How well do first-principles methods describe Sc7As3 (I4/mcm)?

Density: expt.: 4.31 g/cm³ (tetragonal, X-ray density, X-ray diffraction) | calculated: r2SCAN 4.29 g/cm³